[r2SCAN+rVV10] hydroxylated anatase TiO2(001) with 4.7 terminal OH/nm², reaction O-H* + SiH2(NEt2)2 → O-SiH2(NEt2)* + HNEt2 (first ligand exchange), in-plane supercell area 1.28 nm² (remark: this method missed its lab check on barriers; a barrierless path may exist; a higher saddle may lie on the way; the saddle covers only a later part of the step): activation barrier (from the start of the path) = 0.10 eV, transition-state energy (relative to the separated reactants) = -1.02 eV, overall barrier (largest rise from any state to a later one, desorption included) = 0.46 eV
[rev-vdW-DF2] the reaction SiFI* → SiF* + I* on Co/Si-terminated CoSi2(110): Si-I distance in the transition state (breaking bond) = 2.79 Å, magnitude of the transition state's imaginary frequency (rigid slab) = 21 cm-1, net Bader charge on the adsorbate in the transition state = -0.19 e, zero-point correction to the forward barrier = -0.02 eV
[r2SCAN meta-GGA] ruthenium monosilicide (space group Pm-3m, No. 221), vacancy-mediated titanium diffusion, substituting for Si, as a complex with a vacant Si site: Bader charge of Ti (in the lowest state) = 1.49 e, magnetic moment of Ti (in the lowest state) = 0 μB, relaxation volume (in the lowest state) = -3.0 Å³, shortest Ti-Ru distance (in the lowest state) = 2.52 Å, shortest Ti-Si distance (in the lowest state) = 2.88 Å
[ωB97M-V/SMD//B3LYP-D4] Si–N bond cleavage by aqueous HF2⁻ in the silicon nitride cluster model Si(NH2)2(OH)-NHSiH3, with 6 extra explicit water molecules and 1 M etchant, via an associative route (remark: this method missed its lab check): Gibbs energy of the product complex relative to the separated reactants (25 °C) = -63.6 kJ/mol